[PBE0-D3(BJ)] gas-phase reaction ZrF4(OMe2) → ZrF4 + Me2O: initial-state Zr-O bond length for the ligand that is lost = 2.370 Å, total Mayer-Wiberg bond order to the leaving ligand = 0.24, inverse compliance constant of the breaking bond = 72 N/m, total Bader charge of the departing ligand in the reactant complex = 0.06 e, De (frozen fragment geometries) = 106 kJ/mol
[PBE0-D3(BJ)] the gas-phase reaction ZrCp2(OEt)2 → ZrCp2(OEt) + OEt: initial-state Zr-O bond length for the ligand that is lost = 1.958 Å, total Mayer-Wiberg bond order to the leaving ligand = 0.93, inverse compliance constant of the breaking bond = 251 N/m, total Bader charge of the departing ligand in the reactant complex = -0.66 e, De (frozen fragment geometries) = 443 kJ/mol
[PBE0-D3(BJ)] gas-phase reaction ZrCl4(OMe2) → ZrCl4 + Me2O: initial-state Zr-O bond length for the ligand that is lost = 2.377 Å, total Mayer-Wiberg bond order to the leaving ligand = 0.25, inverse compliance constant of the breaking bond = 61 N/m, total Bader charge of the departing ligand in the reactant complex = 0.04 e, De (frozen fragment geometries) = 109 kJ/mol
[PBE0-D3(BJ)] gas-phase reaction Zr(NMe2)4(OH2) → Zr(NMe2)4 + H2O: initial-state Zr-O bond length for the ligand that is lost = 2.587 Å, total Mayer-Wiberg bond order to the leaving ligand = 0.16, inverse compliance constant of the breaking bond = 22 N/m, total Bader charge of the departing ligand in the reactant complex = -0.03 e, De (frozen fragment geometries) = 56 kJ/mol
[PBE0-D3(BJ)] gas-phase reaction Zr(MeCp)(OMe)3 → Zr(MeCp)(OMe)2 + OMe: initial-state Zr-O bond length for the ligand that is lost = 1.938 Å, total Mayer-Wiberg bond order to the leaving ligand = 0.95, inverse compliance constant of the breaking bond = 328 N/m, total Bader charge of the departing ligand in the reactant complex = -0.66 e, De (frozen fragment geometries) = 477 kJ/mol